Calculations on the reaction cyclo[C(CC)CHCHCCHCH]* + O* → cyclo[C(CC)CCHCCHCH]* + OH* on Ru(10-11) with harmonic transition-state theory on r2SCAN+rVV10//rev-vdW-DF2 (remark: the same calculation in rev-vdW-DF2 missed its lab check on barriers) yield a log10 of the forward rate constant in s⁻¹ (200 °C, per site at unit coverages) of -5.6, a log10 of the forward rate constant in s⁻¹ (300 °C, per site at unit coverages) of -2.3, a log10 of the forward rate constant in s⁻¹ (400 °C, per site at unit coverages) of 0.0 and a log10 of the backward rate constant in s⁻¹ (300 °C, per site at unit coverages) of 3.1.
With harmonic transition-state theory on optB88-vdW//rev-vdW-DF2, we obtain for CH2CCHCCH(a) → CHCCHCCH(a) + H(a) on the Mo(321) facet (remark: the same calculation in rev-vdW-DF2 missed its lab check on barriers) a log10 of the forward rate constant in s⁻¹ (200 °C) of 8.9, a log10 of the forward rate constant in s⁻¹ (300 °C) of 9.6, a log10 of the forward rate constant in s⁻¹ (400 °C) of 10.1, a log10 of the backward rate constant in s⁻¹ (300 °C, per site at unit coverages) of 5.2 and a log10 of the reaction probability per collision from the gas (300 °C) of 0.0.
Calculations on the reaction Rh(acac)(cod)* + O* → Rh(CH3C(O)CHC(CH2)O)(cod)* + OH* on Rh(111) (acac: acetylacetonate, cod: 1,5-cyclooctadiene) with harmonic transition-state theory on optB88-vdW//rev-vdW-DF2 (remark: the same calculation in rev-vdW-DF2 missed its lab check on barriers) yield a log10 of the forward rate constant in s⁻¹ (200 °C, per site at unit coverages) of 3.1, a log10 of the forward rate constant in s⁻¹ (300 °C, per site at unit coverages) of 4.8, a log10 of the forward rate constant in s⁻¹ (400 °C, per site at unit coverages) of 6.0 and a log10 of the backward rate constant in s⁻¹ (300 °C, per site at unit coverages) of 4.8.
With harmonic transition-state theory on rev-vdW-DF2, we obtain for the reaction NH3* + O* → NH2* + OH* on the Ir(111) surface (remark: this method missed its lab check on barriers) a log10 of the forward rate constant in s⁻¹ (200 °C, per site at unit coverages) of 2.9, a log10 of the forward rate constant in s⁻¹ (300 °C, per site at unit coverages) of 4.5, a log10 of the forward rate constant in s⁻¹ (400 °C, per site at unit coverages) of 5.7 and a log10 of the backward rate constant in s⁻¹ (300 °C, per site at unit coverages) of 10.1.